DFT results

[DFT-HSE06] monoclinic CaCu2SiSe2Te2 (C2): mean distance from the Ca site to its 12 nearest neighbours = 3.581 Å